Computed values

When LaGa2Al3 in C2/m is calculated with r2SCAN, the resistivity × MFP, worst axis is 43.2 ×10⁻¹⁶ Ω m².
When La4MgZn5 in P4/mmm is calculated with r2SCAN, the resistivity × MFP, worst axis is 29.1 ×10⁻¹⁶ Ω m² and the current spin polarization is -4 %.
We ran r2SCAN on orthorhombic Sr3Mg3Ag8 in Immm and found that its resistivity × MFP, worst axis is 21.4 ×10⁻¹⁶ Ω m².
When tetragonal YPtAl3 in I4mm is calculated with r2SCAN, the resistivity × MFP, worst axis is 13.4 ×10⁻¹⁶ Ω m².
When MgAu6In in Amm2 is calculated with r2SCAN, the resistivity × MFP, worst axis is 13.1 ×10⁻¹⁶ Ω m².
When La6AlSi2 in Immm is calculated with r2SCAN, the resistivity × MFP, worst axis is 60.4 ×10⁻¹⁶ Ω m².
We ran r²SCAN+rVV10 on hexagonal Sr2NiCuSb2 in P-6m2 and found that its resistivity × MFP, worst axis is 165 ×10⁻¹⁶ Ω m².
When La8Zn2Si in C2/m is calculated with r2SCAN, the resistivity × MFP, worst axis is 31.5 ×10⁻¹⁶ Ω m².